First-principles data

Q: What does PBEsol give for PbSnSi2Ge4 (I-4, no. 82) (-1% biaxial strain in the (001) plane)?
A: The strain energy Es is 1.741 meV per atom and the half-trace of the in-plane stress tensor (compression negative) is -1.095 GPa.